According to r2SCAN+rVV10 with dielectric-dependent hybrid r2SCAN band edges, GaAs (110) with a BeTe (110) overlayer (remark: this method missed its lab check) has a conduction band offset ΔE_c (positive if lower in GaAs) of 0.98 eV.
According to r2SCAN+rVV10 with dielectric-dependent hybrid r2SCAN band edges, InSb (110) with a CdTe (110) overlayer (remark: this method missed its lab check) has a conduction band offset ΔE_c (positive if lower in InSb) of 0.63 eV.
At the r2SCAN+rVV10 with HSE06 band edges level, F-43m BeTe(110) on I-42d CuGaSe2(110) (remark: this method missed its lab check) shows a conduction band offset ΔE_c (positive if lower in CuGaSe2) of 1.22 eV.
According to r2SCAN+rVV10 with HSE06 band edges, AlSb (110) with a CuInTe2 (110) overlayer (remark: this method missed its lab check) has a conduction band offset ΔE_c (positive if lower in AlSb) of -0.69 eV.
When the interface of Ge with CdS is measured, the conduction band offset is 0 eV (in size, amorphous Ge on cleaved CdS, photoemission). According to r2SCAN+rVV10, cubic CdS (110) with a Ge (110) overlayer (remark: this method missed its lab check) has a conduction band offset ΔE_c (positive if lower in CdS) of 0.47 eV.
According to HSE06, F-43m ZnTe(100) on F-43m AlSb(100), fit 2 (remark: this method missed its lab check) has a conduction band offset ΔE_c (positive if lower in AlSb) of 0.44 eV.
When the interface of Ge with CuInSe2 is measured, the conduction band offset is 0.25 eV (in size, amorphous Ge on fractured CuInSe2, staggered gaps, photoemission). According to r2SCAN+rVV10 with HSE06 band edges, CuInSe2 (110) with a Ge (110) overlayer (remark: this method missed its lab check) has a conduction band offset ΔE_c (positive if lower in CuInSe2) of 0.67 eV.
According to r2SCAN+rVV10 with dielectric-dependent hybrid r2SCAN band edges, CuGaTe2 (110) with a GaSb (110) overlayer (remark: this method missed its lab check) has a conduction band offset ΔE_c (positive if lower in CuGaTe2) of -0.24 eV.
At the r2SCAN+rVV10 level, Si (110) with a cubic ZnS (110) overlayer (remark: this method missed its lab check) shows a conduction band offset ΔE_c (positive if lower in Si) of 0.56 eV.
According to r2SCAN+rVV10 with HSE06 band edges, BAs (110) with a BeS (110) overlayer (remark: this method missed its lab check) has a conduction band offset ΔE_c (positive if lower in BAs) of -0.26 eV.
Experimentally, the interface of AlSb with InAs has a conduction band offset of 1.36 eV (AlSb's edge is the higher, 298 K). At the HSE06 level, AlSb (110) with an InAs (110) overlayer (remark: this method missed its lab check) shows a conduction band offset ΔE_c (positive if lower in AlSb) of -1.53 eV.
According to r2SCAN+rVV10 with dielectric-dependent hybrid r2SCAN band edges, Fd-3m Si(110) on I-42d CuGaSe2(110) (remark: this method missed its lab check) has a conduction band offset ΔE_c (positive if lower in CuGaSe2) of -0.05 eV.
At the r2SCAN+rVV10 with dielectric-dependent hybrid r2SCAN band edges level, GaP (100) with a cubic ZnS (100) overlayer, fit 2 (remark: this method missed its lab check) shows a conduction band offset ΔE_c (positive if lower in GaP) of 0.74 eV.
According to r2SCAN+rVV10 with HSE06 band edges, Fm-3m LiF(100) on Fd-3m Ge(100) (remark: this method missed its lab check) has a conduction band offset ΔE_c (positive if lower in Ge) of 5.35 eV.
According to r2SCAN+rVV10 with dielectric-dependent hybrid r2SCAN band edges, F-43m AlP(110) on I-42d CuGaS2(110) (remark: this method missed its lab check) has a conduction band offset ΔE_c (positive if lower in CuGaS2) of 0.01 eV.
According to HSE06, ZnTe (110) with a CuAlTe2 (110) overlayer (remark: this method missed its lab check) has a conduction band offset ΔE_c (positive if lower in ZnTe) of 0.30 eV.
According to r2SCAN+rVV10, CuInSe2 (110) with a GaAs (110) overlayer (remark: this method missed its lab check) has a conduction band offset ΔE_c (positive if lower in CuInSe2) of 0.78 eV.